Computed values

We ran LDA on r2SCAN+rVV10 geometries on a slab model of the monoclinic Hf$_{0.5}$Zr$_{0.5}$O$_2$ ($\bar{1}$11) surface (P21/c, free-standing, 6 cation layers) (alternating Hf and Zr planes, bare slab, 2 Ga replacing Hf plus 1 O vacancy per 44 Å² in-plane cell, dopants in the topmost cation layer) (remark: not checked against measurements) and found that its incorporation energy per Ga dopant from β-Ga$_2$O$_3$, with monoclinic HfO$_2$ as by-product is 0.505 eV per Ga and its change in the vacuum level difference across the slab relative to the undoped slab (surface closer to the dopants minus surface farther away) is 0.15 eV.